First-principles data

Dy₄O₄(BO₃)Cl (space group P2₁/c) by r2SCAN shifted to the HSE06 gap → static refractive index n(0) 1.87, electronic dielectric constant 3.50, n(589 nm) 1.90, Δn(λ → ∞) 0.046, Δn at 589 nm 0.049, constringence 53